Computed values

Within r2SCAN+rVV10, RbOH·H2O (space group Cmc2_1) is found to have a density of 2.93 g/cm3, an energy above the convex hull of competing phases of 19 meV per atom and an E_coh per atom of 3.57 eV per atom.
the palladium thallium selenide Pd3Tl2Se2 (space group R-3m) was studied in GGA-PBE, where its mean atomic volume equals 22.0 A^3/atom.
K3BF6 (space group Fm-3m) was studied in r2SCAN0, where its calculated minimum direct band gap equals 10.18 eV, its density equals 2.98 g/cm3 and its energy above the convex hull of competing phases equals 325 meV per atom.
Within r²SCAN, the La-Ni-Pb compound La2Ni3Pb2 (space group R-3m) is found to have a mean atomic volume of 22.2 A^3/atom.
Within r²SCAN, Fe2GeS4 (space group Pmn21) is found to have a total magnetic moment per atom of 0.00 μB per atom.
the lead copper oxide Pb2Cu5O8 (space group Imm2) was studied in r²SCAN, where its E_f equals -0.81 eV per atom.
dithallium oxide (Tl2O) (space group R-3m) was studied in r2SCAN+rVV10, where its E_f equals -0.68 eV per atom. In experiments on Tl2O (anti-CdCl2 type, R-3m), the formation enthalpy is -179 kJ/mol.
Within r²SCAN, Ag2Se (space group Cmcm) is found to have an E_f of -0.08 eV per atom. Experimentally, Ag2Se (P212121) has a formation enthalpy of -9 kcal/mol (298 K).